| Compound | Space group | System | Theory | Remark | Result |
|---|---|---|---|---|---|
| Sc3In2Se6 | C2/m, no. 12 | - | DFT-r2SCAN | - | lattice parameter a 6.764 Å; lattice constant b 11.71 Å; c 7.493 Å; mass density 4.924 g/cm3; mean distance to the closest neighbouring atom 2.754 Å; conventional unit-cell parameter β 107.6 deg |
| Ge2MnSe4 | R-3m, no. 166 | Re on the Mn site (Re(Mn)), substituted fraction x = 1/4 | r2SCAN+rVV10 | - | lattice parameter a 3.706 Å; average bond length at the dopant site (6 nearest neighbors) 2.519 Å; change in average atomic volume 0.766 % |
| Ca2Rh4NiB4 | Fmmm, no. 69 | - | DFT-r2SCAN | - | lattice parameter a 5.483 Å; lattice constant b 9.315 Å; c 11.22 Å |
| MnBi2S4 | I41/amd | - | DFT-PBEsol | - | lattice parameter a 7.861 Å; c 11.10 Å |
| Rb2MnSe2 | Ibam, no. 72 | Co on the Mn site (Co(Mn)), substituted fraction x = 1/6 | DFT-r2SCAN | not the ground state | lattice parameter a 7.286 Å; lattice constant b 13.79 Å; c 6.622 Å; average bond length at the dopant site (4 nearest neighbors) 2.489 Å; change in average atomic volume -0.852 % |
| Ru5Rh2Al7 | P2/m, no. 10 | Cu on the Rh site (Cu(Rh)), substituted fraction x = 1/4 | DFT-r2SCAN | - | lattice parameter a 6.645 Å; lattice constant b 2.996 Å; c 9.387 Å; average bond length at the dopant site (8 nearest neighbors) 2.636 Å; change in average atomic volume -0.100 % |
| Al2PAs | C222, no. 21 | Sn on the As site (Sn(As)) (site 2 of 2), substituted fraction x = 1/18 | DFT-r2SCAN | - | lattice parameter a 5.587 Å; lattice constant b 16.73 Å; c 5.609 Å; average bond length at the dopant site (4 nearest neighbors) 2.609 Å; change in average atomic volume 0.796 % |
| Ca2Au4InAl3 | P-4m2 | - | DFT-r2SCAN | - | lattice parameter a 4.437 Å; c 10.68 Å |
| HfNbCuSi2 | C2/m, no. 12 | Ta on the Nb site (Ta(Nb)), substituted fraction x = 1/6 | DFT-r2SCAN | - | lattice parameter a 9.669 Å; lattice constant b 3.799 Å; c 9.342 Å; average bond length at the dopant site (8 nearest neighbors) 2.768 Å; change in average atomic volume -0.167 % |
| Ge2Si5C | P3m1, no. 156 | Ga on the Si site (Ga(Si)) (site 3 of 5), 20% Ga doping | DFT-r2SCAN | - | lattice parameter a 3.671 Å; c 12.68 Å; average bond length at the dopant site (4 nearest neighbors) 2.428 Å; change in average atomic volume 0.701 % |
| SrCu3Ge2 | C2/m, no. 12 | - | DFT-r2SCAN | - | lattice parameter a 15.71 Å; lattice constant b 4.072 Å; c 7.254 Å; mass density 6.640 g/cm3; mean distance to the closest neighbouring atom 2.557 Å; conventional unit-cell parameter β 114.1 deg |
| Mg3MoN3 | Cmcm | - | DFT-r2SCAN | - | lattice parameter a 8.382 Å; lattice constant b 8.706 Å; c 4.438 Å; mass density 4.325 g/cm3; mean distance to the closest neighbouring atom 2.025 Å; shortest interatomic distance 1.942 Å |
| Ba2Cd2Sb3 | C2/m, no. 12 | Ag on the Cd site (Ag(Cd)) (site 1 of 2), 12.5% Ag doping | DFT-r2SCAN | - | lattice parameter a 18.31 Å; lattice constant b 4.830 Å; c 13.56 Å; average bond length at the dopant site (4 nearest neighbors) 2.943 Å; change in average atomic volume -0.404 % |
| SrYAuSe3 | P21/m | - | DFT-HSE06 | - | lattice parameter a 8.359 Å; lattice constant b 4.137 Å; c 9.359 Å; mass density 6.463 g/cm3; mean distance to the closest neighbouring atom 2.797 Å; conventional unit-cell parameter β 104.3 deg |
| Ga7PAs6 | Cm | - | DFT-r2SCAN | - | lattice parameter a 17.36 Å; lattice constant b 3.985 Å; c 9.764 Å |
| HfTiGe4 | C2/m | - | DFT-PBEsol | - | lattice parameter a 9.573 Å; lattice constant b 3.143 Å; c 7.133 Å; mass density 8.614 g/cm3; mean distance to the closest neighbouring atom 2.761 Å; conventional unit-cell parameter β 111.8 deg |